When Al on Si's site next to B on C's site in 4H-SiC in P63mc (in its lowest form at each charge) is calculated with r2SCAN (remark: not checked against measurements), the V_rel (q = -1, EF = VBM) is 8.3 Å^3, the relaxation volume ΔV_rel of the -1 charge state, Fermi energy at the conduction band edge is 8.0 Å^3, the biaxial strain coefficient of the formation energy ((001) plane, tensile strain positive) in charge state -1, Fermi energy at the valence-band maximum is -155 meV/%, the minimum ∂E_form/∂ε over orientations, uniaxial tension along [100] with lateral relaxation, charge state -1, Fermi level at Ev is -105 meV/% and the upper limit over orientations of the formation energy vs. tensile strain slope, uniaxial stress along [100], charge -1, Fermi energy at the valence band edge is -41 meV/%.
When a complex of carbon replacing silicon and carbon replacing oxygen in α-quartz silicon(IV) oxide (ground-state structure at each charge state q) is calculated with r2SCAN (remark: not checked against measurements), the V_rel (q = +1, EF = VBM) is -17.5 Å^3 and the relaxation volume ΔV_rel of the +1 charge state, Fermi energy at the conduction band edge is -2.6 Å^3.
When a bromine interstitial defect in argutite (germanium(IV) oxide) (at the lowest point of the migration energy curve) is calculated with HSE06 (remark: a rival form or path lies close; not checked against measurements), the V_rel (q = -1, EF = VBM) is 24.9 Å^3 and the relaxation volume ΔV_rel of the -1 charge state, Fermi energy at the conduction band edge is 16.5 Å^3.
We ran HSE06 on a complex of an oxygen interstitial and yttrium replacing aluminum in α-aluminum(III) oxide in R-3c, rhombohedral (ground-state structure at each charge state q) (remark: not checked against measurements) and found that its V_rel (q = +2, EF = VBM) is 24.4 Å^3 and its relaxation volume ΔV_rel of the +2 charge state, Fermi energy at the conduction band edge is 40.9 Å^3.
When a complex of titanium replacing aluminum and calcium replacing aluminum in wurtzite aluminium nitride (ground-state structure at each charge state q) is calculated with HSE06 (remark: not checked against measurements), the relaxation volume ΔV_rel of the 0 charge state is 14.6 Å^3, the slope of the defect formation energy versus biaxial strain in the (001) plane (tensile positive) for charge state 0 is -368 meV/%, the lowest slope of formation energy vs. tensile strain among defect orientations, uniaxial stress along [100], charge 0 is -133 meV/% and the highest slope of formation energy vs. tensile strain among defect orientations, uniaxial stress along [100], charge 0 is -126 meV/%.
We ran HSE06 on a complex of an yttrium vacancy and beryllium replacing yttrium in cubic yttrium sesquioxide in Ia-3, cubic (at the lowest point of the migration energy curve) (remark: the pair may not be bound; a rival form or path lies close; not checked against measurements) and found that its V_rel (q = -4, EF = VBM) is 10.3 Å^3 and its relaxation volume ΔV_rel of the -4 charge state, Fermi energy at the conduction band edge is -8.2 Å^3.
When C on O's site next to La on Zr's site in monoclinic ZrO2 in P21/c (in its lowest form at each charge) is calculated with DD-r2SCAN (remark: not checked against measurements), the V_rel (q = -1, EF = VBM) is 17.3 Å^3, the relaxation volume ΔV_rel of the -1 charge state, Fermi energy at the conduction band edge is 17.0 Å^3, the biaxial strain coefficient of the formation energy ((001) plane, tensile strain positive) in charge state -1, Fermi energy at the valence-band maximum is -291 meV/% and the dE^f/dε under [100] uniaxial tension, charge state -1, EF = EV is -71 meV/%.
We ran HSE06 on Ba on Hf's site next to Sr on Hf's site in monoclinic HfO2 in P21/c (in its lowest form at each charge) (remark: not checked against measurements) and found that its V_rel (q = -2, EF = VBM) is 28.8 Å^3, its relaxation volume ΔV_rel of the -2 charge state, Fermi energy at the conduction band edge is 28.7 Å^3, its biaxial strain coefficient of the formation energy ((001) plane, tensile strain positive) in charge state -2, Fermi energy at the valence-band maximum is -602 meV/% and its dE^f/dε under [100] uniaxial tension, charge state -2, EF = EV is -303 meV/%.